Computed values

InGaZnO4 with an amorphous structure, In atom (neighbours O at 2.05, 2.11, 2.15, 2.15 and 2.26 Å; nearest metal Zn at 3.02 Å; 3.24 Å from the defect) at interstitial H (charge 0; as H on metal; nearest metals Zn at 1.7 Å, Zn at 1.8 Å, In at 2.4 Å, Zn at 2.5 Å and In at 3.2 Å)
functional: HSE06 on r²SCAN geometries
remark: a learned potential made the glass; this form is never the stable one in HSE06
integrated s spin density within the atom's PAW sphere: -0.002 electrons
p component of the local spin magnetization in the PAW sphere: -0.002 electrons
d contribution to the atomic spin moment inside the PAW sphere: 0.000 electrons